Computed values

Formula & Space group & Method & Remark & Mixing energy relative to Cs$_{2}$CoF$_{6}$ and Cs$_{2}$CoCl$_{6}$ in the Fm$\bar{3}$m structure [meV atom⁻¹] \\
\hline
Cs2CoCl4F2 & I4/mmm & DFT (PBEsol) & doubtful: the cell and its end members may not have kept one structure & 24.20 \\